Computed values

| formula | symmetry | case | method | result |
|---|---|---|---|---|
| hexagonal Ti2TaCu6 | P6/mmm, No. 191 | (11-20) surface, d_slab = 10.9 Å | r2SCAN+SOC | mean density of states in a window of roughly ±0.2 eV centred on E_F 0.686 states/eV per atom |
| rhombohedral Co3Al4 | R-3m, No. 166 | - | r2SCAN+rVV10 | E_form -0.40 eV atom⁻¹ |
| trigonal Hf2ZrTiN4 | P3m1, No. 156 | O substitutional on N (next to 6 Hf), site fraction 1/16 | r²SCAN | cell length a 3.106 Å; c lattice constant 10.76 Å; average of the 6 shortest interatomic distances from the doping site 2.298 Å; lattice volume change on a per-atom basis 0.073 % |
| Ba5Ga | P4/mmm | (110) surface, 11.7 Å film | HSE06 | calculated E_g 0.00 eV |